First-principles data

CdZn3O4 in Amm2, orthorhombic
functional: DFT-PBEsol
remark: without LO-TO splitting
highest phonon wavenumber at q = 0 (without LO–TO splitting): 574 cm-1

NiZrF6 in Fm-3m, cubic, (001) plane strained biaxially by -0.75%
functional: DFT (r2SCAN)
remark: without LO-TO splitting
highest phonon wavenumber at q = 0 (without LO–TO splitting): 682 cm-1

Hf2InB2 in Cmmm
functional: hybrid DFT (HSE06)
remark: without LO-TO splitting
highest phonon wavenumber at q = 0 (without LO–TO splitting): 969 cm-1

Ti2VAlN2 in Imm2
functional: PET-OMat-S (machine-learned potential)
remark: without LO-TO splitting
highest phonon wavenumber at q = 0 (without LO–TO splitting): 668 cm-1